Computed values

At the DFT (PBEsol) level, hexagonal CsMgCl3 (11-20) (11.2 Å thick layer) (remark: doubtful: it includes the strain energy of another functional's geometry) shows a surface energy per unit area of 0.2 J/m².